Compound & Case & Theory & Remark & Result \\
\hline
isolated slab with 5 metal-atom layers built from bulk non-polar Pbcn HfO$_2$ in the (111) orientation & indexed on a 4.9 × 5.7 × 5.2 Å cell, with 2 × (O replaced by 2 F) on each face per 48 Å² cell & r2SCAN+rVV10 & not checked against measurements; the k-mesh can miss a band edge & ionisation energy (mean of both faces) 9.07 eV; electron affinity (mean of both faces) 3.76 eV; calculated band gap (counting any surface states) 5.31 eV \\
unsupported 8-cation-layer Hf$_{0.5}$Zr$_{0.5}$O$_2$ (011) slab cleaved from the monoclinic P21/c phase & Hf and Zr in alternate planes, in-plane lattice relaxed, with areas as cut, bare & one-shot HSE06 on r2SCAN+rVV10 orbitals and geometries & this method missed its lab check; the k-mesh can miss a band edge & ionisation energy (from the bulk band edge, mean of both faces) 7.16 eV \\
vacuum-separated ZrO$_2$ (101) slab containing 4 cation planes and constructed from the non-centrosymmetric orthorhombic structure (space group Pca2_1) & polar axis c, with 3 H2O taken up on each face and 1 × (H⁺ taken off on the positive face and H⁺ added on the negative face) per 37 Å² cell & r2SCAN+rVV10 & not checked against measurements; sensitive to the arrangement of H; the k-mesh can miss a band edge & ionisation energy (polarization's positive face) 5.60 eV; ionisation energy (polarization's negative face) 5.96 eV; electron affinity (polarization's positive face) 1.08 eV; electron affinity (polarization's negative face) 1.44 eV; calculated band gap (counting any surface states) 4.52 eV \\